Q: What does r2SCAN+rVV10 give for stannite CuZn2InS4?
A: The ρ_calc is 4.51 g/cm^3, the decomposition energy ΔE_d (compound minus competing phases) is 5 meV/atom and the energy of cohesion is 3.60 eV per atom.

Task: estimate the DFT-PBE result for ReNi4Ir3 (#115).
Answer: ΔH_f -0.1 eV per atom